MS2 gives Cs2SiH6 (space group Fm-3m) (uniaxially strained by +1% along [001]) (remark: doubtful) an orientationally averaged effective hole mass (harmonic average) of 2.106 m_0.
SCAN+rVV10 predicts that Sr2UCdO6 (space group Fm-3m) (remark: doubtful) has an orientationally averaged effective hole mass (harmonic average) of 1.109 m_0.
rev-vdW-DF2 gives CS14 (space group R-3m) (at a pressure of 0.5 GPa) an orientationally averaged effective hole mass (harmonic average) of 2.833 m_0.
GGA-PBEsol gives GaB2P3 (space group Imm2) an orientationally averaged effective hole mass (harmonic average) of 0.276 m_0, an arithmetic mean of the Voigt and Reuss shear moduli of 104.5 GPa, an E_VRH of 248.3 GPa, a Poisson's ratio (Voigt–Reuss–Hill average) of 0.188 and an empirically estimated Vickers hardness of 15.78 GPa.
r²SCAN gives Ag4SiGeS6 (space group P1) (+2% uniaxial strain along [100], other dimensions held) (remark: doubtful) an orientationally averaged effective hole mass (harmonic average) of 1.339 m_0.
GGA-PBEsol predicts that K3Cl2Br (space group P-3m1) (remark: doubtful) has an orientationally averaged effective hole mass (harmonic average) of 1.943 m_0.
rMS-RPBEl gives Mo3S5Se (space group R3) (remark: doubtful) an orientationally averaged effective hole mass (harmonic average) of 0.605 m_0.
r²SCAN gives Hg3Zn2S5 (space group R3m) an orientationally averaged effective hole mass (harmonic average) of 0.185 m_0.